1. Σ7 (111) twist grain boundary in fluorite NiSi2: r2SCAN meta-GGA (remark: not checked against measurements) work of separation 1.47 J/m²
2. Σ17 [1-10] symmetric tilt boundary with (334) boundary planes in CsCl-type RuAl: r2SCAN meta-GGA (remark: not checked against measurements) work of separation 4.07 J/m²
3. the Σ17 (530)[001] symmetric tilt grain boundary in fcc Ir: RPBE (remark: not checked against measurements) work of separation 3.75 J/m²
4. the Σ9 (111)/(-1-15)[1-10] asymmetric tilt grain boundary in bcc W: RPBE (remark: not checked against measurements) work of separation 4.39 J/m²
5. Σ15 (5-12)[11-2] symmetric tilt grain boundary in rock-salt MgO: HSE06 hybrid DFT (remark: not checked against measurements) work of separation 1.62 J/m²
6. the Σ29 (423)[11-2] symmetric tilt grain boundary in fluorite CoSi2: DFT (PBEsol) (remark: not checked against measurements; may include another fault beside the boundary; a lower structure may exist) work of separation 2.98 J/m²
7. Σ29 (730)[001] symmetric tilt grain boundary in diamond-cubic Si: DFT (PBEsol) (remark: not checked against measurements) work of separation 2.60 J/m²
8. Σ41 (540)[001] symmetric tilt grain boundary in CsCl-type RhAl: DFT (PBEsol) (remark: not checked against measurements; a lower structure may exist) work of separation 3.10 J/m²
9. the Σ31 (7-32)[11-2] symmetric tilt grain boundary in CsCl-type NiAl: r2SCAN meta-GGA (remark: not checked against measurements; a lower structure may exist; the cut leaves faces that lie above the crystal's plain ones) work of separation 3.60 J/m²
10. C40 TaSi2(0001)/C40 TaSi2(0001) interface with 6.7 × 10¹⁴ Cl atoms/cm², bottom-to-top order, close-packed directions parallel: DFT (PBEsol) (remark: the same calculation in r2SCAN missed its lab check; an idealized interface; the parted faces rebuild) work of separation (at the weakest cut) 0.78 J/m²
11. Σ5 (430)/(100)[001] asymmetric tilt grain boundary in diamond-cubic Ge: r2SCAN meta-GGA (remark: not checked against measurements) work of separation 2.02 J/m²
12. Σ3 (112)[1-10] symmetric tilt grain boundary in rock-salt TiC: r2SCAN meta-GGA (remark: not checked against measurements) work of separation 4.72 J/m²
13. Σ3 (55-1)/(117)[1-10] ATGB in CsCl-type IrAl: DFT (PBEsol) (remark: not checked against measurements; a lower structure may exist) work of separation 3.94 J/m²
14. (21-33) twin boundary of WC (WC structure): r2SCAN meta-GGA (remark: not checked against measurements) work of separation 4.69 J/m²
15. Σ55 (756)[11-2] symmetric tilt grain boundary in bcc Mo: DFT (PBEsol) (remark: not checked against measurements) work of separation 4.75 J/m²
16. Σ11(77-1)/(-5-57)[1-10] asymmetric tilt GB in fcc Cu: RPBE (remark: not checked against measurements; a lower structure may exist; the work of separation may be too high; may not be converged; may depend on the cell's size) work of separation 2.01 J/m²